Simulation summary

1. HgZnSSe [P3m1], neutral S vacancy (site 2 of 4), 48-atom cell: GGA-PBE mean outward NN displacement Δr around the defect -0.139 Å, largest displacement of a host atom 1.707 Å